First-principles data

Formula & System & Theory & Remark & Result \\
\hline
amorphous InZnO_x (In/Zn = 1/2) & O atom (bonded to 1 In and 3 Zn; 2.72 Å from the defect) at an O vacancy holding one H (charge -1; as H on metal; the missing O was bonded to 3 In and 2 Zn; nearest metals In at 1.8 Å, Zn at 2.1 Å, In at 2.3 Å, In at 2.8 Å and Zn at 2.9 Å) & HSE06 on r2SCAN geometries & such values missed their lab check; a learned potential made the glass; it may ionize in a larger cell; metals trap two of the electrons, and in HSE06 such forms are almost never as stable as charge +1; the sign means little, as η is near 1 & quadrupole coupling C_Q of ¹⁷O -1.57 MHz \\
amorphous In-Ga oxide (In:Ga = 1:1) & O atom (bonded to 1 In and 2 Ga; 2.48 Å from the defect) at interstitial H (charge +1; as a hydroxyl; nearest metals Ga at 2.4 Å, Ga at 2.5 Å, Ga at 2.5 Å, Ga at 2.6 Å and In at 3.2 Å) & LAK on r2SCAN geometries & such values missed their lab check; a learned potential made the glass & quadrupole coupling C_Q of ¹⁷O 5.01 MHz \\
amorphous GaZnO_x (Ga/Zn = 1/2) & O atom (bonded to 1 Ga and 3 Zn; 2.73 Å from the defect) at interstitial H (charge -1; as H on metal; nearest metals Zn at 1.6 Å, Zn at 1.7 Å, Zn at 2.3 Å, Zn at 2.5 Å and Ga at 2.9 Å) & DFT-r2SCAN & such values missed their lab check; a learned potential made the glass; usually not the lowest form at this charge & quadrupole coupling C_Q of ¹⁷O -2.85 MHz; field-gradient asymmetry η 0.49 \\
amorphous In-Ga-Zn oxide (In:Ga:Zn = 2:1:1) & O atom (bonded to 2 In and 1 Ga; to 3 In and 1 Ga without the defect; 3.12 Å from the defect) at interstitial H (charge -1; as a hydroxyl; nearest metals Ga at 2.2 Å, Zn at 2.3 Å, In at 2.4 Å, In at 3.0 Å and In at 3.0 Å) & HSE06 on r2SCAN geometries & such values missed their lab check; a learned potential made the glass; it may ionize in a larger cell; metals trap two of the electrons, and in HSE06 such forms are almost never as stable as charge +1; the sign means little, as η is near 1 & quadrupole coupling C_Q of ¹⁷O -4.34 MHz \\